Computed values

At the r2SCAN level, the Sr–Sr complex (Sr_Hf–Sr_Hf) in hafnium(IV) oxide [No. 29] shows a metastable charge-state transition level (0/+) referenced to the VBM of -0.35 eV, a metastable charge-state transition level (3-/2-) referenced to the VBM of 0.88 eV and a metastable charge-state transition level (4-/3-) referenced to the VBM of 0.88 eV.